Calculated properties

| formula | space group | case | method | mean distance to the nearest neighbour [Å] | mean distance from the Hf site to its 3 nearest neighbours [Å] |
|---|---|---|---|---|---|
| HfMoCSi | R3m | on the lattice of TiMoCSi | r2SCAN meta-GGA | 2.239 | 2.185 |